DFT results

BaSrCaTaO6 (space group Cm) by TPSS (remark: doubtful: it includes the strain energy of another functional's geometry) => formation energy -2.8 eV/atom
ordered Ti5Si0.5Ge0.5 (space group C2/m) by r²SCAN+D3(BJ)-ATM+SOC => formation energy -0.3 eV/atom
VHfTaC3 (space group I4mm) by PET-MAD-S 1.6 (machine-learned potential) => formation energy -0.8 eV/atom
Sc2NiIn2Sn4 (space group Cmmm) by r²SCAN+rVV10 (remark: doubtful: it includes the strain energy of another functional's geometry) => formation energy -0.4 eV/atom
ordered Ba0.5Sr0.5Fe2Se4 (space group P4/m) by r2SCAN (remark: not the ground state) => formation energy -0.8 eV/atom
Zr3CoGe2 (space group Pnma) by r²SCAN+rVV10 (remark: doubtful: it includes the strain energy of another functional's geometry) => formation energy -0.8 eV/atom
SnBiTe3 (space group P-31m) by vdW-DF-C09 => formation energy -0.2 eV/atom
U3Ga5 (space group Cmmm) by rVV10 => formation energy -0.1 eV/atom
ScCuOS (space group P4/nmm) by MACE-MPA-0+D3(BJ) (machine-learned potential) => formation energy -2.0 eV/atom
AgSnInSe3 (space group Cmcm) by LDA (remark: doubtful: it includes the strain energy of another functional's geometry) => formation energy -0.3 eV/atom
La4Ga2Al (space group R-3m) by SevenNet-l3i5 (machine-learned potential) => formation energy -0.4 eV/atom
CuIrS2 (space group C2/m) by BLYP (remark: doubtful: it includes the strain energy of another functional's geometry) => formation energy -0.2 eV/atom
ordered In0.5Ga0.5Bi (space group I-42d) by BEEF-vdW (remark: doubtful: it includes the strain energy of another functional's geometry) => formation energy 0.0 eV/atom
Co2NiPtB4 (space group Cm) by PBEsol => formation energy -0.2 eV/atom
Y4ZnGa3 (space group Imm2) by LDA (remark: doubtful: it includes the strain energy of another functional's geometry) => formation energy -0.6 eV/atom
SrMg4Ga2 (space group Cmmm) by LDA (remark: doubtful: it includes the strain energy of another functional's geometry) => formation energy -0.3 eV/atom
Ba5As2 (space group C2/c) by PET-OMat-S (machine-learned potential) => formation energy -0.7 eV/atom
In2Se5 (space group C2/m) by LDA (remark: doubtful: it includes the strain energy of another functional's geometry) => formation energy -0.3 eV/atom
Ca3PCl3 (space group Pm-3m) by LDA => formation energy -2.2 eV/atom
ordered BaCu2Te1.25Se0.75 (space group Pm) by MACE-MPA-0 (machine-learned potential) => formation energy -0.8 eV/atom
Nb12Bi3Sb (space group Fm-3) by PET-MAD-S 1.6 (machine-learned potential) => formation energy -0.1 eV/atom
SrPdGa (space group P-62m) by r2SCAN => formation energy -0.6 eV/atom
Hf6Rh8NiPt (space group I4/mmm) by PBEsol => formation energy -0.8 eV/atom
Ru3CoNiAl5 (space group P4mm) by PBEsol => formation energy -0.6 eV/atom